Calculated properties

With HSE, we obtain for Mn on Ti's site in anatase TiO2 (space group I41/amd) (in its lowest form at each charge) (remark: an unsure charge correction; the supercell may bias an open shell's anisotropy; not checked against measurements) a ΔE^f (q = -2, EF = Ev, hydrostatic, ΔV/V0 = +1.5%) of -151 meV, a formation energy at +2% (001) biaxial strain relative to the unstrained crystal, charge state -2, Fermi level at the valence band maximum of -362 meV and a change in defect formation energy at +1% strain under uniaxial stress along [100], charge state -2, Fermi level at the VBM of -66 meV.